Computed values

compound & space group & system & theory & remark & result \\
\hline
brannerite-type cadmium metavanadate & C2/m & point defect Ni_V & r2SCAN with HSE06 band edges & - & E(1-/2-) - E_VBM 2.35 eV; E_CBM - E(1-/2-) 1.34 eV; E(2-/3-) - E_VBM 2.87 eV; E_CBM - E(2-/3-) 0.81 eV \\
zinc silicate-II & - & point defect Cl_O & HSE06 & - & E(1+/0) - E_VBM 4.67 eV; E_CBM - E(1+/0) 0.06 eV \\
2H-molybdenum disulfide & P6₃/mmc & point defect V_Mo & HSE06 & - & E(0/1-) - E_VBM 0.20 eV; E_CBM - E(0/1-) 1.24 eV; E(1-/2-) - E_VBM 0.82 eV; E_CBM - E(1-/2-) 0.62 eV \\
tetragonal MgN₂Zr & I4₁/amd & point defect Zrᵢ & r2SCAN with HSE06 band edges & further charges may be stable & E(1+/0) - E_VBM 1.59 eV; E_CBM - E(1+/0) 0.00 eV \\